First-principles data

## wurtzite InN (space group P63mc), H on N's site, charge +2
DFT-r2SCAN results
remark: rough, as an atom is too loosely held to be harmonic
force constant k of the H–In stretch (3 nearest In atoms): -0.8 eV/Å²
k_stretch(H–In) for the 4th nearest In: -0.8 eV/Å²